Computed values

Crystal; Case; Functional; Remark; Result
GaN; Mg–Zn defect pair (Mg_Ga–Zn_Ga), charge -1, spin 1/2, about C1 symmetry; DD-PBE0 on HSE06 geometries; -; "net unpaired spin on all gallium atoms combined -0.01 electrons; net unpaired spin on all magnesium atoms combined 0.01 electrons; net unpaired spin on all nitrogen atoms combined 0.95 electrons; net unpaired spin on all zinc atoms combined 0.04 electrons"
β-Ga2O3; Li on the Ga site, charge +1, spin 3/2, on the Ga site with 4 O at a mean 1.84 Å, about Cs symmetry; r2SCAN on HSE06 geometries; the ground state is unsure; "net unpaired spin on all gallium atoms combined -0.06 electrons; net unpaired spin on all lithium atoms combined -0.01 electrons; net unpaired spin on all oxygen atoms combined 3.07 electrons"